Calculated properties

With BEEF-vdW on rev-vdW-DF2 geometries, we obtain for an ordered monolayer of the thiol C18H38S (R-SH → RS* + ½ H2, R = octadecyl) on bare Ir(111) substrate (areal density 4.49 nm⁻², 2-molecule supercell) (remark: not checked against measurements) a work function of the uncoated surface of 5.72 eV. With PBE0-D3(BJ)//ωB97X-D3(BJ), we obtain for the gas-phase ion-pair formation e⁻ + Os(OH)3 → Os(OH)2⁺ + OH⁻ + e⁻ (remark: not checked against measurements; includes a large, rough spin-orbit shift; a ground state's spin is unsure) a thermochemical threshold energy at 0 K of 10.02 eV. Calculations on the gas-phase reaction SeMe(iPr) → SeMe + iPr with a collision-limit estimate on PBE0-D3(BJ) (remark: not checked against measurements) yield a log10 of an upper bound on the high-pressure rate constant in s⁻¹ (200 °C) of -7.5, a log10 of an upper bound on the high-pressure rate constant in s⁻¹ (300 °C) of -2.9 and a log10 of an upper bound on the high-pressure rate constant in s⁻¹ (400 °C) of 0.3. With RPBE on rescaled r²SCAN geometries, we obtain for a free-standing [010] nanowire (d = 0.74 nm) of IrSi [Pnma] (wire stoichiometry Ir5Si5, 10 atoms in the 1D unit cell) (remark: this method missed its lab check on elements' work functions) a work function of 4.46 eV. Calculations on an O atom (bonded to 1 Ga and 2 Zn; 3.09 Å from the defect) at interstitial H (charge -1; as H on metal; nearest metals Zn at 1.6 Å, In at 1.9 Å, In at 3.0 Å, Zn at 3.3 Å and Zn at 3.3 Å) in amorphous 2:2:1 indium-gallium-zinc oxide with HSE06 on r²SCAN geometries (remark: such values missed their lab check; a learned potential made the glass; usually not the lowest form at this charge; includes a lasting rearrangement of the glass) yield a quadrupole coupling C_Q of ¹⁷O of 3.89 MHz. With r²SCAN+rVV10, we obtain for the reaction Ru(tmm)(CO)3 → Ru(tmm)(CO)2* + CO (Ru(tmm)(CO)3 = tricarbonyl(trimethylenemethane)ruthenium) on amorphous HfO2 with 6.7 OH per nm² (1.19 nm² cell) (remark: one patch of a glass that a learned potential made) a Bader charge of the reacting O atom at the transition state of -1.25 e, a Bader charge of the reacting Ru atom at the transition state of 0.88 e and a Bader charge of the reacting C atom at the transition state of 1.02 e. With rev-vdW-DF2, we obtain for the reaction Ni(Me-amd)* + H* → Ni* + HMe-amd* on Ni(111) (HMe-amd: N,N'-dimethylacetamidine, Me-amd: N,N'-dimethylacetamidinate) (remark: this method missed its lab check) an activation barrier from the separately adsorbed reactants of 1.21 eV. With a collision-limit estimate on ωB97M(2)//PBE0-D3(BJ), we obtain for the gas-phase reaction SOCl2 → SOCl + Cl (remark: not checked against measurements) a log10 of an upper bound on the high-pressure rate constant in s⁻¹ (200 °C) of -6.2, a log10 of an upper bound on the high-pressure rate constant in s⁻¹ (300 °C) of -2.2 and a log10 of an upper bound on the high-pressure rate constant in s⁻¹ (400 °C) of 0.6. Calculations on Ge on Ga's site with added H near the interface of amorphous HfO2 on amorphous InGa3Zn2O8 (3.3 Å into the amorphous InGa3Zn2O8 from interface 1) with HSE06 (remark: one site in one model; includes a wider rearrangement of the stack; not checked against measurements) yield a passivation reaction energy (negative if exothermic) exchanging atoms with H2 molecules (Fermi level at mid-gap of amorphous InGa3Zn2O8) of -1.93 eV. Calculations on the reaction Co(EtCp)2(g) + 3 AlH(CH3)2(g) → CoAl(s) + 2 Al(CH3)3(g) + 7/2 CH2CHCCH(g) + 7/2 H2(g) with ωB97M-V with measured sublimation enthalpies and rev-vdW-DF2's formation energy of the solid (remark: this method missed its lab check) yield a reaction enthalpy at 298 K of 6.19 eV. With DD-PBE0 on HSE06 geometries, we obtain for the N_O-N_O associate in α-quartz SiO2 [P3_221] (charge -1, spin 1/2, about C1 symmetry, nucleus: Si with 1 N at 1.63 Å and 3 O at 1.64 to 1.65 Å, 3.56 Å from the atom with the most spin) (remark: HSE06, which gave the structure, may spread the hole too far; the isotropic part lacks core polarization) an isotropic ²⁹Si hyperfine coupling a of 13.8 MHz and an axial ²⁹Si hyperfine coupling b (A∥ = a + 2b) of -1.67 MHz. Calculations on an O atom (bonded to 4 Zn; 3.72 Å from the defect) at an O vacancy holding one H (charge +1; as H on metal; the missing O was bonded to 1 In and 3 Zn; nearest metals Zn at 1.9 Å, In at 1.9 Å, Zn at 2.0 Å, Zn at 3.1 Å and Zn at 3.2 Å) in amorphous InGaZnO4 with a low mass density of 4.75 g cm⁻³ with LAK on r²SCAN geometries (remark: such values missed their lab check; a learned potential made the glass) yield a quadrupole coupling C_Q of ¹⁷O of -2.65 MHz.